We ran EAM (force field) on AlCu [R-3m] and found that its relative energy vs. the P-1 polymorph is -35.87 meV atom⁻¹. When Ag1 Al3 [Pm-3m] is calculated with MACE-MPA-0 (machine-learned potential), the relative energy vs. the P-1 polymorph is 40.81 meV atom⁻¹. When Al2 O5 Si1 [C2/c] is calculated with GGA-PBE (remark: doubtful: it includes the strain energy of another functional's geometry), the relative energy vs. the P-1 polymorph is 74.61 meV atom⁻¹.